Task: estimate the PET-OMat-S (machine-learned potential) result for orthorhombic MgSc$_{5}$Mn$_{3}$Ni$_{3}$ (#44) (remark: without LO-TO splitting).
Answer: highest Γ-point phonon frequency 258 1/cm

Q: What does PET-MAD-S 1.6 (machine-learned potential) give for orthorhombic TiIr$_{2}$ (#62) (remark: without LO-TO splitting)?
A: The highest Γ-point phonon frequency is 289 1/cm.

Q: What does MACE-MPA-0 (machine-learned potential) give for trigonal Ru$_{2}$Mn (#164) (remark: not the ground state; without LO-TO splitting)?
A: The highest Γ-point phonon frequency is 232 1/cm.

Q: What does PET-OMat-S (machine-learned potential) give for rhombohedral Co$_{2}$CrGaO$_{6}$ (#146) (remark: without LO-TO splitting)?
A: The highest Γ-point phonon frequency is 655 1/cm.